Computed values

According to rev-vdW-DF2, ZrHfSe2Te2 in P2/m, No. 10 (remark: doubtful: it includes the strain energy of another functional's geometry) has a heat of formation of -1.18 eV atom⁻¹.
At the PBE level, VTiSi4(110) in F222, No. 22 (8.1 Å slab) shows a surface energy σ of 2.32 J/m2.
At the LDA level, Zr5AsSb3 in P6_3/mcm, No. 193 shows a D(E) averaged from about 0.4 eV below to about 0.4 eV above E_F of 0.536 states/eV per atom.
According to r2SCAN, an ultrathin sheet of Hf6Se10TeS (remark: doubtful: it includes the strain energy of another functional's geometry) has a mixing energy relative to isostructural Hf3Se5Te and Hf3Se5S sheets of -0.575 meV/atom.
At the r2SCAN level, AlInPSb(11-20) in P3m1, No. 156 (8.5 Å slab) (remark: doubtful: it includes the strain energy of another functional's geometry) shows a surface energy σ of 0.33 J/m2.
At the PBEsol level, a neutral O vacancy in Ba2CuO2Br in R-3m (24-atom cell) shows an average outward movement of the atoms coordinating the defect site of -0.176 angstrom and a displacement d_max of the most displaced host atom of 0.176 angstrom.
At the PET-MAD-S 1.6+D3(BJ) (machine-learned potential) level, an ultrathin sheet of 3R-MoS2 in R3m, No. 160 (2 ML) shows a cleavage energy of 0.49 J/m2.
At the PBE level, ZrMnO3 in R3c, No. 161 (remark: not the ground state) shows an a-axis lattice constant of 5.431 angstrom, a unit-cell edge length c of 14.57 angstrom, a volumetric mass density of 5.199 g/cm3, an average nearest-neighbor distance of 2.072 angstrom and a mean interatomic distance between zirconium and its 6 nearest neighbouring atoms of 2.126 angstrom.
At the PBE0@PBE level, neutral gallium on the aluminum site (Ga_Al) (site 1 of 2) in AlGa2As3 in P1, No. 1 (supercell size: 24 atoms) shows a calculated widest gap in the density of states around E_F of 2.133 eV and a calculated E_gap (HOMO-LUMO) of 2.133 eV.
According to r²SCAN+D3(BJ), the (100) surface of SnSi4CGe4 in Imm2 (5.7 Å film) (remark: doubtful: it includes the strain energy of another functional's geometry) has a surface energy σ of 1.10 J/m2.
At the WC level, an antimony-for-silicon substitution (Sb_Si) in ordered Ge1.5Si1.5N4 in R-3m, No. 166 (1-in-6 replacement) (remark: doubtful: it includes the strain energy of another functional's geometry) shows a ΔE_sub of 6.48 eV.
At the AM05 level, a germanium-for-silicon substitution (Ge_Si) (4-fold site) in NiCoSi4 in R-3m, No. 166 (x_Ge = 6.25%) shows a D(E) averaged from about 0.4 eV below to about 0.4 eV above E_F of 0.200 states/eV per atom.
According to PBEsol, a (11-20) film of BaSn5 (about 8 Å thick, with Ge for the outermost Sn) has a WF of 3.53 eV.
At the PBE level, a silicon-for-germanium substitution (Si_Ge) in HgBaGeSe4 in Ama2, No. 40 (1-in-4 replacement) shows a ΔE_sub of -0.56 eV.
At the PET-OMat-S (machine-learned potential) level, Cu6GaSn in P-6m2 shows a cell volume per atom of 13.5 A^3/atom.
At the r2SCAN level, AlScO3(100) in C2/m, No. 12 (12.5 Å slab) shows a calculated lowest direct bandgap of 4.948 eV.